With DFT-r2SCAN, we obtain for Zr diffusion along the Σ7 (21-30)[0001] symmetric tilt grain boundary in hcp Ru (remark: this method missed its lab check; may depend on the cell's width) a minimum activation energy over directions, referenced to bulk diffusion of -0.87 eV and a segregation-corrected activation energy difference, Q_gb + E_seg − Q_bulk (easiest direction) of -3.04 eV.

Calculations on lead grain-boundary diffusion along the CSL Σ5 (310)[001] symmetric tilt boundary in face-centred cubic rhodium with DFT-PBEsol (remark: the same calculation in r2SCAN missed its lab check; may depend on the cell's width) yield a minimum activation energy over directions, referenced to bulk diffusion of -1.20 eV and a segregation-corrected activation energy difference, Q_gb + E_seg − Q_bulk (easiest direction) of -2.34 eV.

Calculations on O diffusion along the Σ7 (321)[-111] symmetric tilt grain boundary in bcc Mo with DFT-r2SCAN (remark: this method missed its lab check; the path in the bulk is nearly flat, and its top is unsure) yield a minimum activation energy over directions, referenced to bulk diffusion of 0.44 eV and a segregation-corrected activation energy difference, Q_gb + E_seg − Q_bulk (easiest direction) of -1.97 eV.

Calculations on diffusion of aluminum atoms along the Σ9 coincidence-site-lattice symmetric tilt boundary (114)[1-10] in fcc copper with RPBE (remark: the same calculation in r2SCAN missed its lab check; may depend on the cell's width) yield a minimum activation energy over directions, referenced to bulk diffusion of -0.37 eV and a segregation-corrected activation energy difference, Q_gb + E_seg − Q_bulk (easiest direction) of -0.40 eV.

With DFT-r2SCAN, we obtain for P diffusion along the coincidence interface of Cu(111) with Si-terminated 3C-SiC(111) (matched at 13:9 surface cells, rotated by 13.9°, SiC strained by -1.4% and -1.4%) (remark: this method missed its lab check; an idealized interface; may depend on the cell's width) a minimum activation energy over directions, referenced to bulk diffusion of 0.75 eV and a segregation-corrected activation energy difference, Q_gb + E_seg − Q_bulk (easiest direction) of -0.19 eV.